According to r2SCAN molecular dynamics, the recoil ejection of GeH from the surface of Si0.5Ge0.5(100)-(2×1), with one H on each dimer atom (kick along the outward normal to the group GeH as a whole, which has 2 Ge-Ge and 1 Ge-Si bonds to the surface and whose Ge lies 1.45 Å below the highest atom, 1.22 nm² cell at 0 K, one trajectory after a recoil of 8.735 eV) has an E_kin,⊥(GeH) at t = 10.65 fs of 7.92 eV, an E_kin,⊥(GeH) at t = 22.46 fs of 6.06 eV, an E_kin,⊥(GeH) at t = 36.44 fs of 4.08 eV, an E_kin,⊥(GeH) at t = 52.53 fs of 3.15 eV, an E_kin,⊥(GeH) at t = 72.01 fs of 2.41 eV and an E_kin,⊥(GeH) at t = 93.03 fs of 1.71 eV.